First-principles data

compound, space group, system, method, theoretical E_gap [eV]
TaNbCo4, R-3m, +4.5% biaxial strain in the (0001) plane, r2SCAN meta-GGA, 0.00